{"compound": "triclinic C6H5ClN2", "space_group": "P-1, triclinic", "method": "HSE06+BSE", "binding energy E_b of the lowest-energy direct exciton [eV]": 1.143, "E_X (lowest bright state) [eV]": 2.402}